Simulation summary

| Compound | Symmetry | System | Method | Remark | Result |
|---|---|---|---|---|---|
| GaBCO | - | sheet | SevenNet-l3i5 (machine-learned potential) | without LO-TO splitting | top optical phonon 1005 cm-1 |
| In3GaN4 | #6 | uniaxial strain ε = +0.8% along [010] | GFN1-xTB (tight binding) | - | volume 16.2 Å³/atom |
| GeSnSe2Te | R3m | - | rVV10 | - | density of states within about 0.2 eV of the Fermi level 0.385 states/eV per atom |
| CdZnTe2 | #156 | at 6 GPa | Stillinger-Weber (force field) | - | volume 28.0 Å³/atom |
| HfTiS2Se2 | - | sheet, +2.4% uniaxial strain along a shortest lattice vector, other dimensions held | r2SCAN | - | ionization energy 5.89 eV |
| Bi2Sc2Se3Te3 | #8 | - | LDA | - | calculated band gap 0.35 eV |
| Zr3SiO8 | #38 | using the Zr3TiO8 cell parameters | LDA | doubtful | mean electron mass 1.08 m_e |
| CoFe2VO6 | #2 | - | r2SCAN | - | net moment 0.00 μB/atom |